Si: silicon with 2 Cu and 1 H added, and 1 Si removed, in charge state +1, structure 323e59 by PBEsol → energy from the start -0.49 eV
AlN: AlN with 1 B, 1 Sc and 1 H added, and 2 Al removed, in charge state −1, structure e4c969 by PBEsol → energy from the start -1.66 eV
HfO2: polar orthorhombic HfO2 with 2 Si and 2 H added, and 2 Hf removed, structure 8ab884 by PBEsol → energy from the start -1.83 eV
SiO2: α-quartz with 1 N and 1 O added, in charge state −2, structure c84ff1 by PBEsol → energy from the start -0.61 eV
Al2O3: α-Al2O3 with 2 C, 1 O and 1 Si added, and 3 Al removed, in charge state +1, structure fd6a2f by PBEsol → energy from the start 1.49 eV
Ge: germanium with 1 B, 1 Sn and 2 H added, and 3 Ge removed, in charge state −1, structure 364c63 by PBEsol → energy from the start -1.52 eV